Simulation summary

Task: estimate the rev-vdW-DF2 result for the reaction SiH2OCH3* → SiHOCH3* + H* on Si-terminated ZrSi2(021) (axes c < a < b).
Answer: Si–H distance in the transition state, breaking bond 2.14 angstrom, imaginary frequency of the transition state (magnitude, rigid slab) 613 1/cm, net atomic Bader charges summed over the adsorbate in the transition state -0.50 e and ZPE difference between transition state and initial state -0.10 eV

Q: What does rev-vdW-DF2 give for SiHI$_{2}$(ads) → SiI$_{2}$(ads) + H(ads) on Si-terminated IrSi(011) (axes b < a < c)?
A: The Si–H distance in the transition state, breaking bond is 3.14 angstrom, the imaginary frequency of the transition state (magnitude, rigid slab) is 756 1/cm, the net atomic Bader charges summed over the adsorbate in the transition state is 0.10 e and the ZPE difference between transition state and initial state is -0.03 eV.